DFT results

At the r2SCAN+rVV10 level, Bi₄GeS₇ (Cm) shows a shortest Ge–S bond length of 2.55 Å and a shortest Bi–S bond length of 2.68 Å.

According to r2SCAN, Sr3YIrO6 (R-3c) has a shortest Ir–O bond length of 2.10 Å, a shortest Y–O bond length of 2.27 Å and a shortest Sr–O bond length of 2.52 Å.

According to r2SCAN, Y₂Zr₈O₁₉ (P4̄m2) has a shortest Y–O bond length of 2.08 Å and a shortest Zr–O bond length of 2.10 Å.

At the r2SCAN level, Sr₅V₃O₁₂(O₂) (P6₃/m) shows a distance between nearest oxygen atoms of 1.32 Å, a shortest V–O bond length of 1.70 Å and a shortest Sr–O bond length of 2.49 Å.

At the r2SCAN+U level, Ge₂MoO₆ (C2/c) shows a shortest Ge–O bond length of 1.73 Å and a shortest Mo–O bond length of 1.94 Å.

According to r2SCAN, HfSiSe (hafnium silicon selenide) (P4/nmm) has a distance between nearest silicon atoms of 2.50 Å and a shortest Hf–Se bond length of 2.74 Å.

According to r2SCAN+rVV10, orthorhombic digallium triselenide has a shortest Ga–Se bond length of 2.33 Å.

At the r2SCAN level, La2Zn2SbAsO2 (P4mm) shows a shortest La–O bond length of 2.39 Å, a shortest Zn–As bond length of 2.58 Å and a shortest Zn–Sb bond length of 2.70 Å.

At the r2SCAN level, MgSiF₆ (magnesium silicofluoride) (R3̄) shows a shortest Si–F bond length of 1.69 Å and a shortest Mg–F bond length of 1.98 Å.

According to r2SCAN, Ag₃Sc(PO₄)₂ (C2/m) has a shortest P–O bond length of 1.52 Å, a shortest Sc–O bond length of 2.06 Å and a shortest Ag–O bond length of 2.17 Å.

According to r2SCAN, layered perovskite Li₂SrTa₂O₇ (Cmcm) has a shortest Ta–O bond length of 1.86 Å, a shortest Li–O bond length of 2.01 Å and a shortest Sr–O bond length of 2.53 Å.

At the r2SCAN+U level, Ni2TiO4 (Fd-3m) shows a shortest Ti–O bond length of 1.84 Å and a shortest Ni–O bond length of 2.07 Å.

At the r2SCAN+U level, SrCo₂(PO₄)₂ (P1̄) shows a shortest P–O bond length of 1.51 Å, a shortest Co–O bond length of 1.94 Å and a shortest Sr–O bond length of 2.53 Å.

At the r2SCAN level, Sr₃MgSiN₄ (Pnna) shows a shortest Si–N bond length of 1.78 Å, a shortest Mg–N bond length of 2.07 Å and a shortest Sr–N bond length of 2.57 Å.

According to r2SCAN, ScTiO (P4/nmm) has a shortest Sc–O bond length of 2.19 Å and a shortest Ti–O bond length of 2.19 Å.

According to r2SCAN, scotlandite (lead(II) sulfite) has a shortest S–O bond length of 1.53 Å and a shortest Pb–O bond length of 2.57 Å.

At the r2SCAN level, NbP (niobium phosphide) (I4₁md) shows a shortest Nb–P bond length of 2.54 Å.

According to r2SCAN+rVV10, 1T-SnSeS has a shortest Sn–S bond length of 2.60 Å and a shortest Sn–Se bond length of 2.68 Å.

According to r2SCAN, Sr3Sc2TeO9 (P-3m1) has a shortest Te–O bond length of 1.91 Å, a shortest Sc–O bond length of 2.00 Å and a shortest Sr–O bond length of 2.73 Å.

At the r2SCAN+U level, cubic perovskite TlCoF₃ shows a shortest Co–F bond length of 2.07 Å and a shortest Tl–F bond length of 2.92 Å.

According to r2SCAN, beta-lanthanum disulfide has a distance between nearest sulfur atoms of 2.10 Å and a shortest La–S bond length of 2.91 Å.

At the r2SCAN level, RuTa₄S₈ (P6₃/mmc) shows a shortest Ru–S bond length of 2.40 Å and a shortest Ta–S bond length of 2.44 Å.

At the r2SCAN+rVV10 level, ZnInGaTe₄ (I4̄) shows a shortest Ga–Te bond length of 2.64 Å, a shortest Zn–Te bond length of 2.66 Å and a shortest In–Te bond length of 2.80 Å.

According to r2SCAN+U, SrCo₂F₆ (P3̄1m) has a shortest Co–F bond length of 2.05 Å and a shortest Sr–F bond length of 2.43 Å.

At the r2SCAN level, brenkite (Ca₂(CO₃)F₂) shows a shortest C–O bond length of 1.28 Å and a shortest Ca–F bond length of 2.32 Å.

At the r2SCAN+rVV10 level, LaBi5O9 (Cm) shows a shortest Bi–O bond length of 2.08 Å and a shortest La–O bond length of 2.42 Å.

At the r2SCAN level, Sc2Se3 (C2/m) shows a shortest Sc–Se bond length of 2.69 Å.

At the r2SCAN+U level, MgV₅O₁₀ (P1) shows a shortest V–O bond length of 1.71 Å and a shortest Mg–O bond length of 1.97 Å.

According to r2SCAN+U+rVV10, C₂H₁₄CuF₈N₂O₄V₂ (P1̄) has a shortest Cu–O bond length of 1.94 Å and a shortest Cu–F bond length of 1.95 Å.

At the r2SCAN+U level, Mn₂Si(P₂O₇)₂ (C2/c) shows a shortest P–O bond length of 1.48 Å, a shortest Si–O bond length of 1.60 Å and a shortest Mn–O bond length of 2.08 Å.

According to r2SCAN, Ca₂(O₂)F₂ (C2/m) has a distance between nearest oxygen atoms of 1.49 Å and a shortest Ca–F bond length of 2.34 Å.

At the r2SCAN level, Ag2Cr3TaS8 (R-3m) shows a shortest Cr–S bond length of 2.41 Å, a shortest Ag–S bond length of 2.43 Å and a shortest Ta–S bond length of 2.46 Å.